With rev-vdW-DF2, we obtain for W2NbTaSeS7 (Pm) (remark: doubtful: it includes the strain energy of another functional's geometry) an energy of mixing from TaNbW2Se8 and TaNbW2S8 in the Pmm2 structure of -2.632 meV/atom.